Computed values

Formula, Symmetry, Case, Theory, Remark, Result
"clean Si0.5Ge0.5(001)-(2×1) surface, pseudomorphically strained to Si (−2.0% strain)", -, "reaction Si2H6(g) → Si2H5* + H* (dissociative adsorption) at the two atoms of one dimer (bare Ge and bare Ge), 2.36 nm² cell", transition-state theory on rev-vdW-DF2//r²SCAN+rVV10, r2SCAN+rVV10 missed its lab check on barriers; one random arrangement of the alloy, "log10 of the rate constant of crossing the barrier in s⁻¹ (from the adsorbed state, 800 °C) 8.8; log10 of the rate constant of crossing the barrier in s⁻¹ (from the adsorbed state, 1000 °C) 9.3"
reaction C5H6* → C5H5* + H* on the Si-terminated NiSi2(111) surface, -, -, optB88-vdW//rev-vdW-DF2, the same calculation in rev-vdW-DF2 missed its lab check, activation barrier from the adsorbed reactant 1.27 eV; energy of the transition state relative to the gas-phase reactant -0.22 eV
reaction MoCp(CO)2* → Mo(CO)2* + (Cp)* on Mo(111), -, -, RPBE//rev-vdW-DF2, this method puts whole depositions too far uphill, reaction energy (each species adsorbed separately) -0.33 eV
a-Al2O3 (7.2 OH/nm²), -, "reaction O-H* + MoO2Cl2 → O-MoO2Cl* + HCl at a full inhibitor layer of CF3C2H4SH (bound by CF3C2H4SH + OH* → C3H4SF3* + H2O; 2.7 per nm²), less one molecule per cell,, 1.11 nm² cell", rev-vdW-DF2//r²SCAN+rVV10, not checked against measurements; one patch of a glass that a learned potential made; the slab has a lower form, reaction energy (from the separated reactants to the adsorbed products) -0.56 eV; reaction energy (from the separated reactants to the separated products) -0.29 eV
"Ba–Tl pair (neutral atoms, isolated)", -, "lowest electronic state found, head-on collision, by centre-of-mass energy", scalar-relativistic PBE0, not checked against measurements, distance of closest approach (at 300 eV) 1.053 Å; distance of closest approach (at 1000 eV) 0.790 Å; distance of closest approach (at 3000 eV) 0.580 Å
TiO2 (rutile), -, "(111) film strained 25% of the way to the lattice of RuO2, space group C2/m", LDA, not checked against measurements, strain energy relative to the stress-free cell 1.9 meV per formula unit; mean in-plane stress (positive if tensile) -1.1 GPa; strain imposed on the film's plane through the basal lattice constant (positive if tensile) -0.67 %; strain imposed on the film's plane through lattice constant c (positive if tensile) 1.35 %
bare RuAl(110) surface, -, "N atom (bonded to 2 C and Zr, and to Ru of the surface; one of 2 alike) of intact adsorbed Zr(NMe2)4, coverage 1.00 per nm²", RPBE ΔSCF on r²SCAN+rVV10 geometries, not checked against measurements, "core-level N 1s binding-energy shift (relative to N bonded to 2 C and Zr in gaseous Zr(NMe2)4, after adding the adsorbate-free surface's work function) 0.28 eV"
low-density amorphous InGaZnO4 (5.53 g/cm³), -, "Zn atom (bonded to 4 O at 1.93 to 2.00 Å), defect-free, quenched sample 5", HSE06 on r²SCAN geometries, such values missed their lab check; a learned potential made the glass, quadrupole coupling C_Q of ⁶⁷Zn 21.0 MHz
gaseous GaMe2(NCO)⁺, -, "doublet, cation of: (isocyanato)dimethylgallium", ωB97X-D3(BJ), -, shortest Ga-C distance (center to ligand) 1.927 Å; longest Ga-C distance (center to ligand) 2.275 Å; Ga-N distance 1.762 Å; C-Ga-C angle 107 degrees; smallest C-Ga-N angle 104 degrees; largest C-Ga-N angle 149 degrees
hydroxylated m-ZrO2(-111) slab carrying 4.5 bridging OH per nm², -, "dicarbonyl(methylcyclopentadienyl)(nitrosyl)molybdenum adsorbed, 1.33 nm² cell", transition-state theory on rev-vdW-DF2//r²SCAN+rVV10, not checked against measurements, Arrhenius activation energy of molecular desorption (250 °C) 0.71 eV; log10 of the rate constant of molecular desorption in s⁻¹ (150 °C) 10.5; log10 of the rate constant of molecular desorption in s⁻¹ (250 °C) 12.1
amorphous In-Ga-Zn oxide (In:Ga:Zn = 5:1:3), -, "Ga atom (neighbours O at 1.82, 1.83 and 1.86 Å; nearest metal Zn at 2.84 Å; 1.65 Å from the defect) with the most spin in its sphere at an O vacancy (charge +1; the missing O was bonded to 1 In, 1 Ga and 1 Zn; nearest metals Ga at 1.6 Å, Zn at 1.7 Å, In at 2.3 Å, Zn at 3.4 Å and In at 3.5 Å)", HSE06 on r²SCAN geometries, not checked against measurements; a learned potential made the glass; it may ionize in a larger cell; this method's Ga and In couplings were 30 to 70% too small in two measured radicals; the isotropic part lacks core polarization; this form is never the stable one in HSE06, isotropic ⁶⁹Ga hyperfine coupling 1205 MHz; principal ⁶⁹Ga hyperfine value (smallest in size) 1140 MHz; principal ⁶⁹Ga hyperfine value (middle in size) 1142 MHz; principal ⁶⁹Ga hyperfine value (largest in size) 1334 MHz
clean copper (111) surface, -, "RuO4 adsorbed on a full inhibitor layer of CF3COOH (bound by CF3COOH → C2O2F3* + ½ H2; 6.1 per nm²), less one molecule per cell,, 1.48 nm² cell", rev-vdW-DF2//r²SCAN+rVV10, "not checked against measurements; the inhibitors move aside, over an unknown barrier", molecular adsorption energy (negative if bound) -2.40 eV
CCHCHCHCHCO/Rh(111), -, -, RPBE//rev-vdW-DF2, the same calculation in rev-vdW-DF2 missed its lab check, "formation energy (against CH4(g), H2O(g) and H2(g)) 8.14 eV"
MoP, "P-6m2, #187", "freestanding 0.84 nm (10-10) film, 6 atomic layers, unlike faces with the top one P-terminated, with 9.7 N atoms/nm² adsorbed in an ordered layer on the top face, 300 K, current along [1-210]", RPBE on rescaled r²SCAN geometries, not checked against measurements, ballistic conductance per width 5.28 G₀/nm; ballistic conductance per cross-sectional area 0.484 ×10¹⁵ S/m²; ratio to the bulk's ballistic conductance per area 0.800; ratio to the bulk's conductivity (at the same constant relaxation time) 0.646; ratio to the clean film's ballistic conductance (along the same crystal direction) 0.687
one Al atom on free-standing monolayer 1T-HfS2 with one S vacancy in the upper face, -, -, HSE06+rVV10 on r²SCAN+rVV10 geometries, the same calculation in r2SCAN+rVV10 missed its lab check, "binding energy (at its deepest site, against the free atom, positive if bound) 2.71 eV; energy relative to the free atom (at the transition state for passing through) -0.37 eV; energy relative to an adatom on the pristine sheet (at its deepest site) -0.35 eV; energy relative to an adatom on the pristine sheet (at the transition state for passing through) 1.99 eV"
gas-phase ion-pair formation e⁻ + RuMe → Ru⁺ + CH3⁻ + e⁻, -, -, CCSD(T)//ωB97X-D3(BJ), not checked against measurements; an atom's spin-orbit lowering may be too small, thermochemical threshold energy at 0 K 9.39 eV